| crystal | space group | theory | result |
|---|---|---|---|
| tetragonal F<sub>4</sub>Ti | I4/mmm | r2SCAN+rVV10 | exfoliation energy 26.6 meV/Å²; exfoliation energy 80 meV/atom; layer ionisation energy 11.38 eV; layer electron affinity 7.58 eV |
| rhombohedral At<sub>2</sub>GeY<sub>2</sub> | R-3m | r2SCAN+rVV10 | exfoliation energy 15.1 meV/Å²; exfoliation energy 47 meV/atom; layer ionisation energy 4.53 eV |
| triclinic C<sub>4</sub>H<sub>6</sub>FKN<sub>2</sub>O<sub>6</sub>S | P-1 | r2SCAN+rVV10 | exfoliation energy 24.2 meV/Å²; exfoliation energy 30 meV/atom; layer ionisation energy 6.47 eV; layer electron affinity 1.77 eV |
| trigonal Br<sub>3</sub>Cl<sub>4</sub>Nb<sub>3</sub>Se | P3m1 | r2SCAN+rVV10 | exfoliation energy 15.2 meV/Å²; exfoliation energy 58 meV/atom; layer step in vacuum level 0.38 eV; layer thickness between outermost nuclei 3.47 Å; layer strain when freed 0.0 % |
| SrS2O6 | R3 | r2SCAN+rVV10 | exfoliation energy 6.9 meV/Å²; exfoliation energy 23 meV/atom; layer ionisation energy 8.36 eV; layer electron affinity 1.96 eV |
| monoclinic H<sub>4</sub>KN<sub>2</sub>Rb | Pm | r2SCAN+rVV10 | exfoliation energy 19.9 meV/Å²; exfoliation energy 44 meV/atom; layer step in vacuum level 0.11 eV; layer thickness between outermost nuclei 4.64 Å; layer spacing in the crystal 6.20 Å |
| SiNF | Pmn21 | r2SCAN+rVV10 | exfoliation energy 25.6 meV/Å²; exfoliation energy 59 meV/atom; layer ionisation energy 8.52 eV; layer electron affinity 2.54 eV; layer thickness between outermost nuclei 4.29 Å |
| monoclinic CrGaTe<sub>3</sub> | P2<sub>1</sub>/m | r2SCAN+rVV10 | exfoliation energy 15.9 meV/Å²; exfoliation energy 44 meV/atom; exfoliation energy from a better stacking 17.2 meV/Å²; layer ionisation energy 4.96 eV |
| CrPSe2S2 | C2/m | r2SCAN+rVV10 | exfoliation energy 17.5 meV/Å²; exfoliation energy 62 meV/atom; layer ionisation energy 6.04 eV; layer electron affinity 4.86 eV |
| monoclinic CuNiS<sub>4</sub> | C2/c | r2SCAN+rVV10 | exfoliation energy 18.2 meV/Å²; exfoliation energy 90 meV/atom; exfoliation energy without relaxing the layer 24.9 meV/Å²; layer states at Fermi level 0.51 per eV per atom; layer work function 5.15 eV |
| monoclinic NbTe<sub>4</sub>V | P2/m | r2SCAN+rVV10 | exfoliation energy 21.6 meV/Å²; exfoliation energy 84 meV/atom; exfoliation energy from a better stacking 22.0 meV/Å²; layer states at Fermi level 0.29 per eV per atom; layer work function 5.02 eV |
| monoclinic F<sub>12</sub>Sb<sub>2</sub>Sr | C2 | r2SCAN+rVV10 | exfoliation energy 13.0 meV/Å²; exfoliation energy 20 meV/atom; layer ionisation energy 11.23 eV |